## In5GaAsSb5 in Cm, no. 8
DFT (PBEsol) results
remark: doubtful: it includes the strain energy of another functional's geometry
Ga6AsSb5–In6AsSb5 mixing energy (Cm endmembers as reference): 15.92 meV per atom